DFT results

formula; symmetry; system; expt.; method; remark; result
NbMoSe₄; Cm, #8; ultrathin sheet, thickness of 2 layers; -; PBE+D3(BJ); -; "mean distance to the nearest neighbour 2.547 Å; height between the outermost atoms 9.616 Å; mean spacing of the layers 6.212 Å"
Os₂P₂NCl; Pc, #7; (010) face, film 16.8 angstroms in thickness; -; LDA; -; work function 5.41 eV
ordered AlP₀.₄As₀.₆; I4̄m2, #119; (100) face, film 7.9 angstroms in thickness; -; r2SCAN; -; electron affinity 4.19 eV
In3GaN4; Cm; (010) surface, 6.9 Å film; -; PET-OMat-S (machine-learned potential); -; surface energy 1.24 J/m2
ordered Mg₀.₆Zn₀.₄O; C2/m, #12; neutral Zn vacancy (VZn), cell size N_atoms = 30; -; PBEsol; -; "mean outward shift of the defect site's first shell of neighbours 0.129 Å; largest shift of a host atom 0.162 Å"
Cs₂SnBr₃I₃; Fmm2, #42; -; -; LDA; doubtful; hole mass (harmonic mean over directions) 0.817 m_e
Pb₄SnTe₅; C2/m, #12; -; Pb0.8Sn0.2Te (alloy, Fm-3m): band gap = 0.21 eV (300 K, p-type, electrolyte contact, near-surface region, capacitance-voltage extrapolation); LDA; -; "theoretical widest gap near the Fermi level 0.485 eV; theoretical gap between filled and empty levels 0.485 eV"
YTaCl₈; P2, #3; -; -; PBE+D3(BJ); -; volume 27.9 Å³/atom